{"compound": "Zr₈Co₂FeNi", "space_group": "P422", "method": "PBEsol", "C33 [GPa]": 144.5, "C44 [GPa]": 25.69, "Poisson's ratio (Hill)": 0.403, "aggregate compressional wave velocity VP [km s⁻¹]": 4.548, "polycrystalline transverse sound velocity [km s⁻¹]": 1.836, "elastic Debye temperature θD [K]": 237.4}
{"compound": "ScIr₂Ga", "space_group": "Fm3̄m", "system": "+1% (110) biaxial strain", "method": "SevenNet-l3i5 (machine-learned potential)", "energy relative to the unstrained structure [meV/atom]": 2.363, "half-trace of the in-plane stress tensor (compression negative) [GPa]": 2.400}
{"compound": "CoAgTe₄", "space_group": "P2/m", "system": "P = 1 GPa", "method": "r2SCAN", "volume per atom [Å^3/atom]": 25}
{"compound": "ordered Ga₀.₂₅In₀.₅Al₀.₂₅N", "space_group": "I4̄", "method": "PET-OMAD-S (machine-learned potential)", "Voigt–Reuss–Hill shear modulus [GPa]": 68.51, "E_Hill [GPa]": 179.7, "C11 [GPa]": 213.5, "C12 [GPa]": 136.0, "C13 [GPa]": 131.2, "C33 [GPa]": 204.1}
{"compound": "Si2CSn", "space_group": "Fmm2", "method": "PET-OMAD-S (machine-learned potential)", "Voigt–Reuss–Hill shear modulus [GPa]": 49.54, "E_Hill [GPa]": 127.8, "Poisson's ratio (Hill)": 0.290, "aggregate compressional wave velocity VP [km s⁻¹]": 6.315, "polycrystalline transverse sound velocity [km s⁻¹]": 3.434, "elastic Debye temperature θD [K]": 431.5}
{"compound": "Hf₂SnS₅Se", "space_group": "P3m1", "method": "r2SCAN+D3(BJ)", "minimum optical phonon frequency ω_min at the Γ point (imaginary modes negative) [cm⁻¹]": 18.81}
{"compound": "Cs₃SO₄H", "space_group": "P4̄3m", "system": "in the Cs₃SO₄F lattice", "method": "HSE06", "⟨dNN⟩ [Å]": 2.151, "H-site bond length averaged over the 6 nearest neighbours [Å]": 2.989}
{"compound": "Rb₄KAgTe₂H₂", "space_group": "I4/mmm", "method": "r2SCAN+rVV10", "remark": "doubtful: the cell and its end members may not have kept one structure", "energy of mixing ΔE_mix (reference states: Rb₂KTeH and Rb₂AgTeH, both in space group P4/mmm) [meV/atom]": -47.01}
{"compound": "GaSb₃STe₅", "space_group": "R3m", "system": "P = 4 GPa", "method": "TASK", "electronic density of states near the Fermi level (within about 0.2 eV) [states/eV per atom]": 0.093}
{"compound": "SrCuP", "space_group": "P6₃/mmc", "system": "in the BaCuP lattice", "method": "optB88-vdW", "electronic density of states near the Fermi level (within about 0.2 eV) [states/eV per atom]": 0.118}
{"compound": "ordered Cd₀.₂Zn₀.₈Se₀.₄Te₀.₆", "space_group": "R3m", "system": "+2% uniaxial deformation along [11̄00]", "method": "HISS+SOC", "theoretical electronic band gap [eV]": 1.2}
{"compound": "Lu2C", "space_group": "P-3m1", "method": "PET-OMat-S (machine-learned potential)", "ΔHf [eV atom⁻¹]": -0.4}
{"compound": "HgZn₂Te₃", "space_group": "C2", "method": "r2SCAN", "average electron effective mass [mₑ]": 0.21}
{"compound": "Cd₂C₃", "space_group": "C2/m", "system": "in the Mg₂C₃ lattice", "method": "HSE06", "remark": "without LO-TO splitting", "top zone-centre optical mode [cm⁻¹]": 1769}
{"compound": "Cs₂MoOBr₅", "space_group": "I4mm", "system": "in the Cs₂MoOCl₅ lattice", "method": "HSE06", "remark": "without LO-TO splitting", "top zone-centre optical mode [cm⁻¹]": 1014}
{"compound": "AuCuAl2Se4", "space_group": "I-4", "system": "+2.25% shear strain between [100] and [001]", "method": "rev-vdW-DF2", "energy relative to the unstrained structure [meV/atom]": 0.466, "shear stress [GPa]": 0.451}